Computed values

TiTa4 in R-3m by EAM (force field) => bulk modulus K 168 GPa
SrSiNb2O8 in C2/m by PBEsol => bulk modulus K 54 GPa